rev-vdW-DF2//r²SCAN+rVV10 predicts that the reaction O-GaEt2* + O3 → O-GaEt(CH2CH2-OOOH)* (oxidant's insertion; following O-H* + GaEt3 → O-GaEt2* + C2H6; the grafted Ga is bonded to one O and one OH of the surface) on α-cristobalite SiO2(101) with 4.9 single silanols per nm² (1.63 nm² cell) (remark: not checked against measurements; a higher saddle may lie on the way; a lower path may exist; its electronic state is in doubt; one determinant describes ozone poorly) has a TS energy vs. separated reactants of -0.17 eV and an Ea,rev of 1.77 eV.